Compound	Case	Theory	Remark	TS imaginary mode frequency with a frozen slab (absolute value) [cm-1]	Bader charge on the adsorbate in the transition state (net) [e]	ΔZPE‡ (forward) [eV]
reaction MoH2Cp2* → MoH2(cyclo[CCHCHCHCH])(Cp)* + H* on Si-terminated tetragonal MoSi2(112) precovered with 15.7 Si per nm²	slab area 1.65 × 10⁻¹⁴ cm² per cell	rev-vdW-DF2	the surface itself rearranges; the layer rearranges into a lower form than its reference; the search may have missed a lower arrangement of the layer; the layer is metastable	1286	-0.54	-0.21